Compound; System; Functional; Remark; Result
reaction CO* → C* + O* on Si-terminated tetragonal WSi2(112) precovered with 14.5 Si per nm²; A = 1.24 nm²; RPBE//rev-vdW-DF2; "the surface itself rearranges; the search may have missed a lower arrangement of the layer"; "activation barrier from the adsorbed reactant 0.38 eV; energy of the transition state relative to the gas-phase reactant -0.15 eV; energy of the transition state less that on the clean surface, both relative to the gas -0.89 eV"
the reaction SiH4* → SiH3* + H* on Ir(111) precovered with 1.9 acac per nm²; 1.61 nm² cell, acac: acetylacetonate; rev-vdW-DF2; "this method missed its lab check on clean surfaces' barriers; an adsorbed state may be short-lived; it may split as it lands; the path may rise further; only an estimate, as no saddle converged"; activation barrier from the adsorbed reactant 0.23 eV
reaction Ru(Me-amd)2(CO)2* → Ru(CH3NC(CH3)NCH2)(Me-amd)(CO)2* + H* on Ru(0001); Me-amd: N,N'-dimethylacetamidinate; optB88-vdW//rev-vdW-DF2; the same calculation in rev-vdW-DF2 missed its lab check; "activation barrier from the adsorbed reactant 0.49 eV; energy of the transition state relative to the gas-phase reactant -4.12 eV"
splitting of surface-bound RhCl3 into surface-bound RhCl2 and Cl on the Al/Rh-terminated (110) face of RhAl already carrying 4.9 C2H5 adsorbates per square nanometer; A = 1.01 nm²; r²SCAN+rVV10//rev-vdW-DF2; "the same calculation in rev-vdW-DF2 missed its lab check on clean surfaces' barriers; the layer rearranges into a higher form than its reference, and a lower one may exist; further bonds break past the saddle"; "activation barrier from the adsorbed reactant 0.14 eV; energy of the transition state relative to the gas-phase reactant -3.43 eV; energy of the transition state less that on the clean surface, both relative to the gas 1.31 eV"
surface reaction SiClI2_ads → SiClI_ads + I_ads on CoSi2(110), Co/Si termination; -; r²SCAN+rVV10//rev-vdW-DF2; "the same calculation in rev-vdW-DF2 missed its lab check; the saddle has no imaginary mode on a rigid slab"; activation barrier from the adsorbed reactant 0.02 eV
reaction RuCp2* → Ru(Cp)* + (Cp)* on Al-terminated RuAl(100) precovered with 5.0 C2H5 per nm²; A = 1.61 nm²; optB88-vdW//rev-vdW-DF2; "the same calculation in rev-vdW-DF2 missed its lab check on clean surfaces' barriers; a lower path may have been missed; DFT didn't follow the whole path"; "activation barrier from the adsorbed reactant 3.03 eV; energy of the transition state relative to the gas-phase reactant 2.40 eV"
dissociation of adsorbed SiHCl3 into adsorbed SiCl3 and H on I-covered, Si-terminated tetragonal MoSi2(112) (5.6 I nm⁻²); A = 1.24 nm²; r²SCAN+rVV10//rev-vdW-DF2; "the same calculation in rev-vdW-DF2 missed its lab check on clean surfaces' barriers; the surface itself rearranges; the barrier may be too high, as the path starts above the reactants' lowest state; the layer rearranges into a higher form than its reference, and a lower one may exist; the search may have missed a lower arrangement of the layer"; activation barrier from the adsorbed reactant 2.41 eV
reaction ScCp2Cl* → ScCpCl* + (Cp)* on Al/Sc-terminated Al3Sc(111) precovered with 15.3 Al per nm²; A = 2.03 nm²; RPBE//rev-vdW-DF2; "the surface itself rearranges; the layer rearranges into a higher form than its reference, and a lower one may exist; only an estimate, as no saddle converged; DFT didn't follow the whole path"; "activation barrier from the adsorbed reactant 1.35 eV; energy of the transition state relative to the gas-phase reactant 0.86 eV"